First-principles data

Within r2SCAN with the coupling to phonons, ZrNbGa (P6_3/mmc, hexagonal) (spin-orbit: if heavy) is found to have a Sommerfeld coefficient γ (r2SCAN, SOC-corrected where applicable) of 4.17 mJ/(mol K²).